Calculated properties

compound; system; method; result
isolated Re atom on substrate-free 1H-MoS₂ single layer with a same-side S vacancy pair on nearest-neighbour sites of the upper face; adsorbed state for incidence from below; r2SCAN+rVV10; "Bader charge of Re 0.71 e; Hirshfeld moment of Re 1.00 μB; net spin moment 1 μB; shortest Re-S distance 2.21 Å; shortest Re-Mo distance 2.97 Å"
Re single atom on defective free-standing 1H-MoSe₂ monolayer with one missing Mo atom; adatom at its binding site; r2SCAN+rVV10; "Bader charge of Re 0.72 e; Hirshfeld moment of Re 0.32 μB; net spin moment 1 μB; shortest Re-Se distance 2.50 Å"